Formula	Space group	Theory	Result
MnAs4S7	C2/m, #12	r2SCAN+rVV10	n(Mn 3d) per atom summed over filled states 5.3; occupied Mn 3d band center relative to the valence band maximum -2.83 eV; n(As 4s) per atom summed over filled states 1.9; occupied As 4s band center relative to the valence band maximum -10.49 eV; n(As 4p) per atom summed over filled states 2.6; n(S 3p) per atom summed over filled states 4.5
Hf3TiSn2C2	P3m1, #156	DFT-r2SCAN	Vzz at the Ti nucleus 1.43 ×10²¹ V/m²; electric field gradient asymmetry η at the titanium nucleus 0.00; absolute value of eQV_zz/h at the titanium nucleus 8.54 MHz; maximum titanium nuclear quadrupole resonance (NQR) frequency 1.83 MHz
Mg4IrZn2	R-3m, #166	DFT-r2SCAN	ρλ figure of merit along the worst transport axis 32.9 ×10⁻¹⁶ Ω m²
Na2Ru2O7	C2/m, #12	DFT-HSE06	maximum magnitude of the atomic-sphere moment μ(Ru) 0.76 μ_B; maximum magnitude of the atomic-sphere moment μ(O) 0.19 μ_B